dried amorphous SiO2 with strained, exposed Si sites, 1.4 free OH/nm² and adsorbed RuO4, molecularly adsorbed at 0.69 per nm² / CCSD(T)-corrected RPA+rSE//r²SCAN+rVV10 (remark: not checked against measurements; one small patch, and a learned potential made the glass; the surface is metastable, as it has a lower form) / binding energy to the surface (negative if bound): -0.70 eV
AlCpI2 adsorbed on Al/Sc-terminated Al3Sc(111) / rev-vdW-DF2 (remark: this method missed its lab check) / ΔE_ads (negative for stable adsorption): -2.46 eV / E_form using solid Al and CH4, HI and H2 gases as references: 1.43 eV
SiCl4 on chlorinated rutile TiO2(110) (2.6 terminal Cl and 2.6 bridging Cl per nm²), molecularly adsorbed at 0.87 per nm² / ωB97M-V//r²SCAN+rVV10 (remark: not checked against measurements; depends on the slab's thickness) / binding energy to the surface (negative if bound): -0.63 eV
SiCl4 on amorphous Al2O3 (7.2 F per nm²), molecularly adsorbed at 0.90 per nm² / RPBE-D3//r²SCAN+rVV10 (remark: not checked against measurements; one small patch, and a learned potential made the glass; the surface is metastable, as it has a lower form) / binding energy to the surface (negative if bound): -0.53 eV
hydroxylated monoclinic HfO2(-111) with 2.3 terminal OH, 2.3 bridging OH and 2.3 H2O per nm², with XeF2 adsorbed, molecularly adsorbed at 0.76 per nm² / r²SCAN+rVV10 (remark: not checked against measurements; at best metastable, as a reacted form is lower in r2SCAN+rVV10) / binding energy to the surface (negative if bound): -0.59 eV
SiMe2(NMe2)2 adsorbed on fluorinated monoclinic ZrO2(-111), with 18.0 F per nm², molecularly adsorbed at 0.75 per nm² / HSE06-D3//r²SCAN+rVV10 (remark: not checked against measurements; the surface is metastable, as it has a lower form; a bond of the surface opens) / binding energy to the surface (negative if bound): -1.98 eV
adsorbed H2O on Rh(111) with preadsorbed O at 11.9 atoms/nm², slab area 1.01 × 10⁻¹⁴ cm² per cell / r²SCAN+rVV10//rev-vdW-DF2 (remark: the same calculation in rev-vdW-DF2 missed its lab check on clean surfaces; the slab's lower magnetic state isn't used) / ΔE_ads (negative for stable adsorption): -0.89 eV / coverage-induced change in adsorption energy from the clean surface (positive if weaker): -0.24 eV
trisilylamine adsorbed on bare Co(0001), molecularly adsorbed at 1.19 per nm² / vdW-DF2 (remark: the same calculation in r2SCAN+rVV10 missed its lab check; at best metastable, as a reacted form is lower in r2SCAN+rVV10) / binding energy to the surface (negative if bound): -0.70 eV
H2 on CH2CHCH2/Mo(110) at a precoverage of 1.8 CH2CHCH2/nm², slab area 1.12 × 10⁻¹⁴ cm² per cell / optB88-vdW//rev-vdW-DF2 (remark: the same calculation in rev-vdW-DF2 missed its lab check on clean surfaces) / ΔE_ads (negative for stable adsorption): -0.34 eV
Sn(NMe2)4 adsorbed on Si(100)-(2×1), with one OH and one H on each dimer, and every OH on the same side of the row, coverage 0.85 per nm², intact / rev-vdW-DF2//r²SCAN+rVV10 (remark: not checked against measurements; at best metastable, as a reacted form is lower in r2SCAN+rVV10) / binding energy to the surface (negative if bound): -1.15 eV
MeNH2 adsorbed on bare NiSi(010), in the setting Pnma, whose b is the shortest axis, molecularly adsorbed at 0.89 per nm² / rev-vdW-DF2 (remark: not checked against measurements; the thin slab distorts; the surface is metastable, as it has a lower form) / binding energy to the surface (negative if bound): -1.44 eV
MoO2Cl adsorbed on Si-terminated tetragonal MoSi2(112) / optB88-vdW//rev-vdW-DF2 (remark: the same calculation in rev-vdW-DF2 missed its lab check; the surface itself rearranges) / ΔE_ads (negative for stable adsorption): -4.75 eV / E_form using solid Mo and HCl, H2O and H2 gases as references: -3.29 eV
acetylacetone (enol) adsorbed on bare Ru(0001), molecularly adsorbed at 0.99 per nm² / r²SCAN+rVV10 (remark: this method missed its lab check) / binding energy to the surface (negative if bound): -2.15 eV
SiH3Cl adsorbed on bare TiSi2(001), Strukturbericht type C54, molecularly adsorbed at 0.64 per nm² / optB88-vdW (remark: not checked against measurements; the slab relaxes otherwise than in r2SCAN+rVV10; the thin slab distorts; the surface is metastable, as it has a lower form; at best metastable, as a reacted form is lower in r2SCAN+rVV10) / binding energy to the surface (negative if bound): -1.18 eV
CH2F2 on the TiN(111) surface passivated by a complete layer of NH where the next N layer would be, molecularly adsorbed at 1.08 per nm² / r²SCAN+rVV10 (remark: not checked against measurements; an idealized termination) / binding energy to the surface (negative if bound): -0.26 eV
atomic N adsorbed on bare Al(111), coverage 0.91 per nm² / RPA@PBEsol//r²SCAN+rVV10 (remark: not checked against measurements) / binding energy to the surface (negative if bound): -6.12 eV
MoF6 adsorbed on the (0001) face of β-Si3N4 carrying 6.0 × 10¹⁴ cm⁻² OH and 6.0 × 10¹⁴ cm⁻² NH, molecularly adsorbed at 0.67 per nm² / RPA@PBEsol//r²SCAN+rVV10 (remark: not checked against measurements; the surface is metastable, as it has a lower form; a bond of the surface opens) / binding energy to the surface (negative if bound): -0.37 eV
SiH4 adsorbate on dimerized Si0.5Ge0.5(100), 2×1 reconstruction, every dimer atom carrying exactly one Cl, molecularly adsorbed at 0.82 per nm² / rev-vdW-DF2//r²SCAN+rVV10 (remark: not checked against measurements; one random arrangement of the alloy) / binding energy to the surface (negative if bound): -0.13 eV
SiI3N(C(CH3)(NCH(CH3)2))(CH(CH3)2) adsorbed on Ni-terminated δ-Ni2Si(100) (axes b < a < c) / rev-vdW-DF2 (remark: this method missed its lab check; a lower, chelated state may have been missed) / ΔE_ads (negative for stable adsorption): -1.94 eV / formation energy relative to CH4(g), NH3(g), SiH4(g), HI(g) and H2(g): 2.14 eV
HMe-amd adsorbed on Cu(111), HMe-amd: N,N'-dimethylacetamidine / rev-vdW-DF2 (remark: this method missed its lab check) / ΔE_ads (negative for stable adsorption): -1.00 eV / energy of formation from CH4(g), NH3(g) and H2(g): 3.55 eV
Si3H8 adsorbate on IrSi(011) with Si termination, indexed with axes b < a < c / rev-vdW-DF2 (remark: this method missed its lab check; some starts fell apart, so it may be short-lived) / ΔE_ads (negative for stable adsorption): -0.59 eV / ΔE_form (ref. SiH4(g) and H2(g)): -0.44 eV
AlMe3 adsorbed on AlN(0001), with OH on three in four of the top Al atoms and H2O on the rest, coverage 1.00 per nm², intact / r²SCAN+rVV10 (remark: not checked against measurements; the slab has an unscreened polarization field; counts from the monomer, though the vapour can be largely dimers; the surface is metastable, as it has a lower form) / binding energy to the surface (negative if bound): -1.38 eV
BF3 adsorbed on bare Ni(111), coverage 1.20 per nm², intact / vdW-DF2 (remark: the same calculation in r2SCAN+rVV10 missed its lab check) / binding energy to the surface (negative if bound): -0.20 eV
Ta(NMe2)5 adsorbed on bare InP(110), molecularly adsorbed at 0.68 per nm² / r²SCAN+rVV10 (remark: this method missed its lab check) / binding energy to the surface (negative if bound): -1.42 eV
RuCp2 adsorbed on GaN(0001), with OH on three in four of the top Ga atoms and H2O on the rest, molecularly adsorbed at 0.95 per nm² / RPBE-D3//r²SCAN+rVV10 (remark: not checked against measurements; the slab has an unscreened polarization field; the surface is metastable, as it has a lower form) / binding energy to the surface (negative if bound): -0.54 eV
HfCl4 adsorbed on Ge(100)-(2×1) with one SH and one H per dimer, all SH on the same side of the row, molecularly adsorbed at 0.78 per nm² / RPBE-D3//r²SCAN+rVV10 (remark: not checked against measurements) / binding energy to the surface (negative if bound): -0.64 eV
H2O on unpassivated, bare Nb(110), molecularly adsorbed at 0.81 per nm² / vdW-DF2 (remark: the same calculation in r2SCAN+rVV10 missed its lab check; at best metastable, as a reacted form is lower in r2SCAN+rVV10) / binding energy to the surface (negative if bound): -0.52 eV
HCOOH on clean β-Ga2O3(010), molecularly adsorbed at 0.73 per nm² / ωB97M-V//r²SCAN+rVV10 (remark: the surface is metastable, as it has a lower form; at best metastable, as a reacted form is lower in r2SCAN+rVV10; a bond of the surface opens) / binding energy to the surface (negative if bound): -2.20 eV
SiCl4 adsorbed at the bare (110) facet of In0.5Ga0.5As, molecularly adsorbed at 0.69 per nm² / r²SCAN+rVV10 (remark: this method missed its lab check; the alloy is an ordered stand-in; at best metastable, as a reacted form is lower in r2SCAN+rVV10) / binding energy to the surface (negative if bound): -0.50 eV
adsorbed CH3CH(CH3)CH3 species on the N-terminated (10-11) facet of ε-phase TaN / rev-vdW-DF2 (remark: this method missed its lab check) / ΔE_ads (negative for stable adsorption): -0.69 eV / ΔE_form (ref. CH4(g) and H2(g)): 1.20 eV
TiI4 on unpassivated, bare Ir(111), molecularly adsorbed at 0.98 per nm² / rev-vdW-DF2 (remark: the same calculation in r2SCAN+rVV10 missed its lab check; partly dissociated, with a bond stretched by over 18%; at best metastable, as a reacted form is lower in r2SCAN+rVV10) / binding energy to the surface (negative if bound): -3.96 eV
TaCl5 adsorbed on bare amorphous InGaZnO4, coverage 0.86 per nm², intact / r²SCAN+rVV10 (remark: not checked against measurements; partly dissociated, with a bond stretched by over 18%; one small patch, and a learned potential made the glass; a bond of the surface opens) / binding energy to the surface (negative if bound): -3.64 eV